1. MgSn2I6 (No. 12): r2SCAN+rVV10 hole effective mass (harmonic mean over directions) 1.033 m₀
2. Pb5SnSTeSe4 (No. 8): PBEsol lattice parameter a 18.78 Å, lattice parameter b 4.313 Å, cell length c 8.623 Å, ρ 7.965 g cm⁻³, average nearest-neighbor distance 2.984 Å, conventional unit-cell parameter β 103.3 °
3. Ag3HfRh8 (No. 156): PET-MAD-S 1.6 (machine-learned potential) (remark: without LO-TO splitting) highest-frequency Γ mode without LO–TO splitting 317 cm⁻¹
4. Co2WAl2 (No. 139): r2SCAN (remark: doubtful) V/N 13.7 Å^3/atom
5. Ta2IrNi8 (No. 12): PBEsol bulk modulus B0 248 GPa
6. Nb15V (No. 65), +6.75% shear strain between [001] and [100]: r2SCAN average nearest-neighbor distance 2.743 Å, minimum distance from V to its nearest neighbors 2.703 Å, maximum first-shell bond length around vanadium 2.885 Å
7. C4H4Cl2HgN2O (No. 14), at 1.5 GPa: HSE06+D3 lattice parameter a 10.09 Å, lattice parameter b 4.164 Å, cell length c 16.64 Å, ρ 3.492 g cm⁻³, average nearest-neighbor distance 1.384 Å, minimum distance from C to its nearest neighbors 1.077 Å
8. HfFePd6 (No. 123), -0.8% biaxial strain in the (001) plane: rMS-RPBEl DOS near EF (about ±0.2 eV) 0.468 states/eV per atom, DOS spin polarization near EF -14.25 %, highest spin moment of any atom 3.502 Bohr magnetons
9. Rb2PbCl4 (No. 12): PET-OMat-S (machine-learned potential) (remark: doubtful: it relaxed to a cell whose proportions differ from the given one's by over 8%) bulk modulus B0 13 GPa
10. YRu3AlSn (No. 187): optPBE-vdW DOS near EF (about ±0.4 eV) 1.168 states/eV per atom
11. GaBAs2 (No. 160): r2SCAN0 calculated smallest valence-to-conduction band gap at the same k-point 1.834 eV
12. CsRbOsCl4Br2 (No. 119): LDA (remark: doubtful: it includes the strain energy of another functional's geometry) formation energy -1.33 eV per atom
13. CdSn2Se2Te (I4/mmm): HSE12s calculated energy gap 0.00 eV
14. ordered Mg0.8Zn0.2S (No. 160): evGW0@r2SCAN calculated energy gap 4.68 eV
15. CuMnZrS4 (No. 74): r2SCAN DOS near EF (about ±0.4 eV) 0.291 states/eV per atom, DOS spin polarization near EF 88.21 %, highest spin moment of any atom 3.962 Bohr magnetons
16. ScInB2N4 (No. 123): PBEsol V/N 9.5 Å^3/atom